Computed values

Q: What does WC give for the point defect Ta_V in rutile VO₂ (+1.6% biaxial strain in the (001) plane, 1/8 doping)?
A: The electronic DOS in a window of about ±0.4 eV centered on the Fermi energy is 0.440 states/eV per atom, the spin polarization around the Fermi energy is 84.37 %, the net spin magnetization integrated over the cell is 7.998 μ_B and the maximum local spin moment is 1.220 μ_B.

Task: estimate the PBE+D3(BJ) result for a sheet of HfZrS2Se2 [Cm] (2 layers).
Answer: cleavage energy 0.43 J/m2

Q: What does r2SCAN+D3(BJ) give for VTaO₅ [P2/m] (remark: doubtful: it relaxed to a cell whose proportions differ from the given one's by over 8%)?
A: The ΔH_f is -2.64 eV/atom.

Task: estimate the PBE+D3(BJ) result for the point defect I_Te (site 2 of 4) in a sheet of BiSbSeTe₂ (1 out of 8) (remark: doubtful: it includes the strain energy of another functional's geometry).
Answer: substitution energy E_sub 0.00 eV

Experiment gives AlLaO3 (rhombohedral perovskite, R-3c) a density of 6.51 g/cm³.
Q: What does PBE give for AlLaO₃ [I4/mcm]?
A: The cell parameter a is 5.387 angstrom, the cell length c is 7.672 angstrom, the ρ is 6.381 g/cm³, the ⟨d_NN⟩ is 2.042 angstrom and the average nearest-neighbor distance around La (CN = 12) is 2.704 angstrom.

Task: estimate the PET-OMat-S (machine-learned potential) result for a (100)-oriented surface of 2H AlCu₃ martensite (8.5 Å thick film).
Answer: surface energy σ 1.38 J/m2

Q: What does PBEsol give for InAs [P3m1]?
A: The cell parameter a is 4.296 angstrom and the cell length c is 7.065 angstrom.

Q: What does r2SCAN+D3(BJ) give for an ultrathin sheet of I-WCu₂S₄ (1-layer slab)?
A: The ⟨d_NN⟩ is 2.253 angstrom, the vertical distance between the top and bottom atoms is 2.586 angstrom and the cell parameter a is 5.393 angstrom.

Q: What does vdW-DF-cx give for a (11-20)-oriented surface of ordered In₀.₄Ga₀.₂Al₀.₄As [R3m] (8.3 Å thick film) (remark: doubtful: it includes the strain energy of another functional's geometry)?
A: The surface energy σ is 0.72 J/m2.

Q: What does LDA give for a (11-20)-oriented surface of ordered Cd₀.₅Zn₀.₅Se [R3m] (8.1 Å thick film)?
A: The EA is 4.36 eV.

Task: estimate the rigid-ion Morse (force field) result for the (11-20) surface of 2H-CuAlO2 [P63/mmc] (5.7 Å film).
Answer: surface energy σ 1.34 J/m2

Task: estimate the rev-vdW-DF2 result for As substituting for Se (next to 3 Bi and 3 Sb) in SnBiSbSe4 [R3m] (1 in 16).
Answer: substitution energy E_sub 0.92 eV

Task: estimate the PBE result for a (11-20)-oriented surface of ordered InP₀.₆As₀.₂Sb₀.₂ [R3m] (8.7 Å thick film).
Answer: surface energy σ 0.42 J/m2

Task: estimate the r²SCAN result for a (111)-oriented surface of SnCs₂I₆ [Fm-3m] (13.9 Å thick film).
Answer: calculated lowest direct band-gap energy E_dir 0.738 eV

Task: estimate the PBE result for a (11-20)-oriented surface of InYN₂ [R-3m] (6.9 Å thick film).
Answer: surface energy σ 1.68 J/m2

Task: estimate the PBEsol result for a (010)-oriented surface of Fe₃Mn [Cmmm] (5.9 Å thick film) (remark: doubtful).
Answer: total magnetic moment per atom 2.05 μB/atom

Task: estimate the r²SCAN result for Sc₂GeSiO₇ [Cm].
Answer: cell parameter a 6.527 angstrom, lattice parameter b 8.599 angstrom, cell length c 4.809 angstrom, ρ 3.817 g/cm³, ⟨d_NN⟩ 1.746 angstrom and lattice angle β of the conventional cell 102.7 °

Task: estimate the MACE-MPA-0 (machine-learned potential) result for Ni₄Pd₈Pt₃Co [R3m].
Answer: volume per atom 14.2 Å3/atom

Task: estimate the r2SCAN+rVV10 result for Hg substituting for In in InAl3AsSb3 [R3m] (1 in 4) (remark: doubtful: the moment doesn't fit the electron count, so bands are partly filled on this k-mesh).
Answer: net spin magnetization integrated over the cell 0.556 μ_B and maximum local spin moment 0.071 μ_B

Q: What does HSE03 give for the point defect Se_I in ordered RbBr₀.₅I₀.₅ [P4/mmm] (1 out of 8)?
A: The calculated largest energy gap near the Fermi level is 2.950 eV, the calculated occupied-unoccupied gap is 1.269 eV, the net spin magnetization integrated over the cell is 1 μ_B and the maximum local spin moment is 0.513 μ_B.

Task: estimate the r²SCAN result for the (100) surface of Sr2TiSnO6 [P4/mbm] (11.3 Å film).
Answer: ionization potential 6.53 eV

Q: What does PBEsol give for an ultrathin sheet of ordered W₀.₅Mo₀.₅Te₂?
A: The EA is 3.67 eV.

Q: What does MS2 give for SbVSe₄ [P-6m2]?
A: The electronic DOS in a window of about ±0.4 eV centered on the Fermi energy is 0.402 states/eV per atom, the spin polarization around the Fermi energy is 16.98 % and the maximum local spin moment is 1.104 μ_B.

Q: What does RPBE give for the point defect Se_F in H₄AsF [P6₃mc] (1 out of 6)?
A: The calculated largest energy gap near the Fermi level is 3.596 eV and the calculated occupied-unoccupied gap is 0.000 eV.

Task: estimate the LDA result for a (100)-oriented surface of Cs₂S₃ [Cmc2₁] (15.1 Å thick film) (remark: doubtful: it includes the strain energy of another functional's geometry).
Answer: surface energy σ 0.30 J/m2

Q: What does r²SCAN give for the point defect P_S (site 3 of 8) in ordered Cd₀.₁₂₅Zn₀.₈₇₅S [P3m1] (P doping level: 12.5%) (remark: doubtful)?
A: The net spin magnetization integrated over the cell is 0.377 μ_B and the maximum local spin moment is 0.158 μ_B.

Task: estimate the PBE result for a (11-20)-oriented surface of In₃PSb₂ [P3m1] (4.5 Å thick film).
Answer: ⟨d_NN⟩ 2.678 angstrom, slab thickness between the outermost nuclei 3.173 angstrom and shortest interatomic distance d_min 2.525 angstrom

Q: What does PBEsol give for a (100)-oriented surface of ordered Sn₀.₂₅Si₀.₇₅ [P2/m] (H-capped slab of thickness 22.8 Å)?
A: The EA is 4.10 eV.

When Si3N4 (amorphous) is measured, the electron affinity is 2 eV.
Q: What does WC give for a (0001)-oriented surface of beta-Si₃N₄ [P6₃/m] (4.4 Å thick film)?
A: The EA is 4.64 eV.

Q: What does HSEsol give for Zn3S2Se [P3m1]?
A: The calculated lowest direct band-gap energy E_dir is 2.669 eV.

Task: estimate the r²SCAN result for the (001) surface of MoOSe [P213] (5.6 Å film) (remark: doubtful: the cells may differ in a second way, such as a distortion that only some of them made, so their differences needn't come from the stated change).
Answer: ionization potential 4.89 eV

Task: estimate the PBEsol result for a (010)-oriented surface of PbSi₂Ge₃ [Imm2] (12.2 Å thick film).
Answer: WF 4.73 eV